According to DFT-r2SCAN, V6CoRh5 (space group Immm) has a Co magnetic moment of -1.21 μ_B. According to r²SCAN+U, Li5Mn2NiO8 (space group C2/m) has a Ni magnetic moment of 1.05 μ_B and a Mn magnetic moment of 2.61 μ_B. At the DFT-r2SCAN level, Fe2NiGa (space group P4/mmm) shows a Fe magnetic moment of 2.77 μ_B, a Ni magnetic moment of 0.39 μ_B and a Ga magnetic moment of -0.10 μ_B. According to DFT-r2SCAN, Al2MnSc8 (space group Immm) has a Mn magnetic moment of -3.15 μ_B and an Al magnetic moment of -0.07 μ_B. At the r²SCAN+U level, Ba4CaCr4Cu2F28 (space group C2) shows a Cu magnetic moment of -0.88 μ_B. According to DFT-r2SCAN, IrNiPtRu (space group P4mm) has a Ni magnetic moment of 0.66 μ_B, a Ru magnetic moment of -0.13 μ_B, an Ir magnetic moment of 0.13 μ_B and a Pt magnetic moment of 0.04 μ_B. According to r²SCAN+rVV10, Cu2MnTe4Tl2 (space group C2/m) has a Mn magnetic moment of 4.07 μ_B. At the DFT-r2SCAN level, NpO8P2Rb (space group C2/m) shows a Np magnetic moment of 1.81 μ_B. At the r²SCAN+rVV10 level, Ba4MnSb4 (space group P42/nmc) shows a Mn magnetic moment of 3.86 μ_B and a Sb magnetic moment of -0.12 μ_B. According to DFT-r2SCAN, Ti2NiAl3 (space group P63/mmc) has a Ti magnetic moment of 0.91 μ_B and a Ni magnetic moment of 0.25 μ_B. At the r²SCAN+U level, O10Pu4U (space group I4/m) shows a U magnetic moment of 1.52 μ_B and a Pu magnetic moment of 3.71 μ_B. According to DFT-r2SCAN, FeHf3Ir2 (space group Cmmm) has a Fe magnetic moment of 1.83 μ_B. According to DFT-r2SCAN, Ba2NbO6Ru (space group Fm-3m) has a Ru magnetic moment of 0.63 μ_B, a Nb magnetic moment of -0.05 μ_B and an O magnetic moment of 0.05 μ_B. At the r²SCAN+U level, B2BaO6V (space group R-3) shows a V magnetic moment of 0.84 μ_B. According to r²SCAN+U, F6VZn (space group P-1) has a V magnetic moment of 0.79 μ_B. At the DFT-r2SCAN level, NiPd6Zn2 (space group Fmmm) shows a Ni magnetic moment of 1.16 μ_B. At the r²SCAN+U level, Fe2O16P5 (space group P2/c) shows a Fe magnetic moment of 3.98 μ_B. At the r²SCAN+U+rVV10 level, Ag2Cl6CuMn (space group R3) shows a Cu magnetic moment of -0.29 μ_B and a Mn magnetic moment of 4.38 μ_B. At the r²SCAN+rVV10 level, C28H20CoN8O12 (space group C2) shows a Co magnetic moment of 2.53 μ_B. At the DFT-r2SCAN level, AcF12Rb2Zn3 (space group R-3m) shows a Zn magnetic moment of 0.12 μ_B. At the DFT-r2SCAN level, Ir3Ni (space group R-3m) shows a Ni magnetic moment of 0.67 μ_B. At the DFT-r2SCAN level, C15 CaNi2 shows a Ni magnetic moment of 0.25 μ_B. At the r²SCAN+rVV10 level, C30H28CuN8O6S2 (space group P-1) shows a Cu magnetic moment of 0.67 μ_B. At the DFT-r2SCAN level, VNi2Ru (space group P4/mmm) shows a V magnetic moment of -0.30 μ_B, a Ni magnetic moment of 0.42 μ_B and a Ru magnetic moment of 0.30 μ_B.